Simulation summary

amorphous HfO2 with 6.7 OH per 100 Å² of surface, reaction [C4H9S]* + Y(MeCp)3 → MeCp* + [C4H9S]Y(MeCp)2 (Y(MeCp)3 = tris(methylcyclopentadienyl)yttrium) at a full inhibitor layer of butanethiol (bound by BuSH + OH* → C4H9S* + H2O; 3.3 per nm²), less one molecule per cell,, 1.19 nm² cell by optB88-vdW//r²SCAN+rVV10 (remark: not checked against measurements; from a constrained structure, not a true saddle; one patch of a glass that a learned potential made; the constraint may raise the top; the products lie above the transition state) → apparent activation energy relative to the separated reactants 0.63 eV
bare TiN(100) surface, reaction [C6H5N]H* + Y(MeCp)3 → [C6H5N]Y(MeCp)2* + MeCpH (Y(MeCp)3 = tris(methylcyclopentadienyl)yttrium) at a full inhibitor layer of aniline (bound by aniline → C6H6N* + ½ H2; 4.5 per nm²), less one molecule per cell,, 1.78 nm² cell by rev-vdW-DF2//r²SCAN+rVV10 (remark: not checked against measurements; from a constrained structure, not a true saddle) → apparent activation energy relative to the separated reactants 3.20 eV, reaction barrier from the adsorbed state 3.86 eV
amorphous SiO2 with 4.1 OH per 100 Å² of surface, reaction O-H* + HfCl4 → O-HfCl3* + HCl at a full inhibitor layer of (dimethylamino)dimethyl(octyl)silane (bound by SiMe2(nOct)(NMe2) + H* → SiC10H23* + C2H7N; 2.8 per nm²), less one molecule per cell,, 1.45 nm² cell by rev-vdW-DF2//r²SCAN+rVV10 (remark: not checked against measurements; an unconfirmed saddle; one patch of a glass that a learned potential made; the reference layer relaxed to a lower form; the slab has a lower form) → apparent activation energy relative to the separated reactants 0.09 eV, reaction barrier from the adsorbed state 0.83 eV, ΔE‡ shift of the TS level by the inhibitor (inhibited − uninhibited, best site on each) 0.56 eV
Cu(110) (clean surface), reaction Ru(EtCp)2 → C14H17Ru* + H* (by C-H scission; Ru(EtCp)2 = bis(ethylcyclopentadienyl)ruthenium) at a full inhibitor layer of (dimethylamino)trimethylsilane (bound by SiMe3(NMe2) → SiC5H14N* + ½ H2; 1.9 per nm²), 1.08 nm² cell by r²SCAN+rVV10 (remark: not checked against measurements) → apparent activation energy relative to the separated reactants 1.09 eV, reaction barrier from the adsorbed state 1.93 eV, ΔE‡ shift of the TS level by the inhibitor (inhibited − uninhibited, best site on each) 1.53 eV, ΔE_rxn (separated reactants → adsorbed products) 0.04 eV
Ru(0001)-(1×1)-H with H in fcc sites, reaction Hf(MeCp)2Me(OMe) → Hf(MeCp)2(OMe)* + Me* (Hf(MeCp)2Me(OMe) = methoxo(methyl)bis(methylcyclopentadienyl)hafnium), 1.01 nm² cell by optB88-vdW//r²SCAN+rVV10 (remark: r2SCAN+rVV10 missed its lab check on barriers; from a constrained structure, not a true saddle) → apparent activation energy relative to the separated reactants -0.09 eV
W(110) (clean surface), reaction [C2H5O]* + Mo(cht)(CO)3 → [C2H5O]Mo(cht)(CO)2* + CO (Mo(cht)(CO)3 = tricarbonyl(cycloheptatriene)molybdenum) at a full inhibitor layer of ethanol (bound by EtOH → C2H5O* + ½ H2; 6.7 per nm²), less one molecule per cell,, 1.48 nm² cell by optB88-vdW//r²SCAN+rVV10 (remark: not checked against measurements; from a constrained structure, not a true saddle; other bonds change too; the reference layer relaxed to a lower form; the top is only an upper limit; the top may be a constrained point on the way into the layer) → apparent activation energy relative to the separated reactants 1.31 eV
(110)-oriented Mo with a (2×1) superstructure of O in threefold hollows (one O per two surface Mo atoms), reaction [C4H9S]* + MoO2Cl2 → Cl* + [C4H9S]MoO2Cl at a full inhibitor layer of butanethiol (bound by BuSH → C4H9S* + ½ H2; 5.0 per nm²), less one molecule per cell,, 1.82 nm² cell by rev-vdW-DF2//r²SCAN+rVV10 (remark: not checked against measurements; from a constrained structure, not a true saddle; the products lie above the transition state; the reference layer relaxed to a lower form; the top may be a constrained point on the way into the layer) → apparent activation energy relative to the separated reactants -0.36 eV
amorphous Si3N4 surface with 4.3 NH2 nm⁻² and 4.3 NH nm⁻², reaction N-H* + APTES → N-Si(OEt)2(C3H8N)* + EtOH (APTES = (3-aminopropyl)triethoxysilane), 1.16 nm² cell by ωB97M-V//r²SCAN+rVV10 (remark: r2SCAN+rVV10 missed its lab check on barriers; a higher saddle may lie on the way; an unconfirmed saddle; its edge-sharing tetrahedra may be unusually reactive; one patch of a glass that a learned potential made; the slab has a lower form) → apparent activation energy relative to the separated reactants 0.21 eV
Si0.5Ge0.5(100):OH,H with OH on Si and H on Ge in each dimer, alternating sides along the row, reaction MoO2Cl2 → MoO2Cl* + Cl* (opening one of the surface's Si-Ge bonds), 1.22 nm² cell by optB88-vdW//r²SCAN+rVV10 (remark: r2SCAN+rVV10 missed its lab check on barriers; its electronic state is in doubt; one random arrangement of the alloy; other bonds change too) → apparent activation energy relative to the separated reactants -0.22 eV, highest energy barrier from a minimum lying on the path itself 1.10 eV